First-principles data

CCSD(T)//ωB97X-D3(BJ) predicts that the gas-phase dissociative electron attachment e⁻ + InMe2F → InMeF + CH3⁻ (remark: not checked against measurements) has a thermochemical threshold at 0 K of 2.62 eV.
B2GP-PLYP-D3(BJ)//ωB97X-D3(BJ) predicts that the gas-phase dissociative electron attachment e⁻ + W(NtBu)2 → W(NtBu)⁻ + NtBu (remark: not checked against measurements) has a thermochemical threshold at 0 K of 5.26 eV.
r2SCAN-D4//ωB97X-D3(BJ) predicts that the gas-phase dissociative ionization e⁻ + YCp → Y + Cp⁺ + 2 e⁻ (remark: not checked against measurements; a ground state's spin is unsure; an atom's spin-orbit lowering may be too small) has a thermochemical threshold at 0 K of 11.89 eV.
ωB97M-V//ωB97X-D3(BJ) predicts that the gas-phase dissociative electron attachment e⁻ + iPr-fmd → (CH3)2CHNCNCH(CH3)2 + H⁻ (parent molecule: the neutral radical of the N,N'-diisopropylformamidinato ligand) (remark: not checked against measurements) has a thermochemical threshold at 0 K of 0.69 eV.
B2GP-PLYP-D3(BJ)//ωB97X-D3(BJ) predicts that dissociative electron attachment to gas-phase BH2 yielding H⁻ and BH (remark: not checked against measurements) has a thermochemical threshold at 0 K of 3.10 eV.
B2GP-PLYP-D3(BJ)//ωB97X-D3(BJ) gives dissociative electron attachment to gas-phase TiCl4 yielding Cl⁻ and TiCl3 (remark: not checked against measurements) a thermochemical threshold at 0 K of 0.51 eV.
B2GP-PLYP-D3(BJ)//ωB97X-D3(BJ) predicts that the gas-phase ion-pair formation e⁻ + Ga(allyl)Me → Ga(allyl)⁺ + CH3⁻ + e⁻ (remark: not checked against measurements) has a thermochemical threshold at 0 K of 8.45 eV.
PBE0-D3(BJ)//ωB97X-D3(BJ) predicts that the Ga(NH3) + H⁺ + 2e⁻ channel in the electron ionization of gas-phase GaH(NH3) (remark: not checked against measurements) has a thermochemical threshold at 0 K of 16.35 eV.
B2GP-PLYP-D3(BJ)//ωB97X-D3(BJ) predicts that the WF3(NH2) + F⁺ + 2e⁻ channel in the electron ionization of gas-phase WF4(NH2) (remark: not checked against measurements) has a thermochemical threshold at 0 K of 22.66 eV.
ωB97M-V//ωB97X-D3(BJ) predicts that the gas-phase dissociative ionization e⁻ + SiMe3(CH2tBu) → SiMe3 + CH2tBu⁺ (rearranged) + 2 e⁻ (remark: not checked against measurements) has a thermochemical threshold at 0 K of 10.23 eV.
PBE0-D3(BJ)//ωB97X-D3(BJ) predicts that the gas-phase dissociative ionization e⁻ + AlH2(SMe) → AlH(SMe) + H⁺ + 2 e⁻ (remark: not checked against measurements) has a thermochemical threshold at 0 K of 16.99 eV.
ωB97M-V//ωB97X-D3(BJ) predicts that the gas-phase ion-pair formation e⁻ + SiI(OMe) → SiI⁺ + OCH3⁻ + e⁻ (remark: not checked against measurements) has a thermochemical threshold at 0 K of 10.33 eV.